Crystal & Case & Theory & Remark & Average interatomic distance in the bonds that stretch [angstrom] & Cartesian force constant of the bonded pair projected onto the bond axis [eV/Å²] & Hydrogen-to-oxygen distance in the hydrogen bond [angstrom] \\
\hline
amorphous SiO$_{2}$ surface carrying 4.1 × 10¹⁴ OH/cm² & band of the O-H stretch of hydrogen-bonded OH bonded to Si (the lower in wavenumber of 2 such; one mode per cell) at the reacting site before the step O-H* + O-SiCl3* → (O)2SiCl2* + HCl (earlier: SiCl4 binds at O-H and loses Cl as HCl), 1.5 nm² surface cell & r2SCAN+rVV10 & one small patch, and a learned potential made the glass & 0.976 & 41.9 & 1.69 \\